DFT results

Mg2CdO3 (space group P-3m1); hybrid DFT (HSE06); calculated smallest direct gap: 3.803 eV
LuAlTa2O8 (space group Imm2), on the lattice of ScAlTa2O8; DFT (LDA); calculated band gap: 2.77 eV
Ta3AlB8 (space group P6/mmm); PET-OMAD-S (machine-learned potential); shear modulus (Hill average): 132.1 GPa; Young's modulus (Hill average): 333.9 GPa; elastic constant C11: 522.5 GPa; elastic constant C12: 74.29 GPa; elastic constant C13: 145.9 GPa; elastic constant C33: 353.4 GPa
Ba3NiO4 (space group I4/mmm); hybrid DFT (HSE06); calculated smallest direct gap: 3.649 eV
tetragonal SrWO4, +1.6% uniaxial strain along [110]; DFT (r2SCAN); lattice constant c: 11.88 Å; density: 6.289 g/cm³; mean distance to the nearest neighbour: 1.917 Å; shortest distance from Sr to its first shell of neighbours: 2.572 Å; longest distance from Sr to its first shell of neighbours: 2.661 Å; mean transverse strain: -0.467 % [expt.: unstrained SrWO4 (scheelite, I41/a): a = 5.417, c = 11.951 Å; unstrained SrWO4 (tetragonal, I41/a): density 6.372 g/cm³ (X-ray)]
RbLiO (space group F-43m); vdW-DF-cx; electron effective mass: 0.40 m_e
RaS2 (space group C2/c), -1.6% biaxial strain in the (001) plane; hybrid DFT (HSE06); volume: 31.5 Å³/atom
RbZnSb (space group F-43m); DFT (PBEsol) (remark: without LO-TO splitting); highest zone-center phonon: 132 cm-1
BaSnPbO3 (space group Cc); DFT (r2SCAN); formation energy: -1.89 eV/atom
VBrCl (space group P3m1); rVV10 (remark: not the ground state); magnetic moment: 1.00 μB/atom
MgSO4 (space group Cmcm); PBEsol+D3; calculated smallest direct gap: 5.784 eV
WOBr2I2 (space group C2/m); rVV10; bulk modulus: 31 GPa